DFT results

crystal & case & method & remark & ¹⁷O NMR quadrupolar coupling parameter C_Q [MHz] \\
\hline
amorphous In2O3 & O atom (bonded to 4 In; 2.82 Å from the defect) at interstitial H (charge -1; as H on metal; nearest metals In at 1.8 Å, In at 1.9 Å, In at 3.2 Å, In at 3.3 Å and In at 3.4 Å) & LAK on r²SCAN geometries & such values missed their lab check; a learned potential made the glass; usually not the lowest form at this charge; includes a lasting rearrangement of the glass & 3.59 \\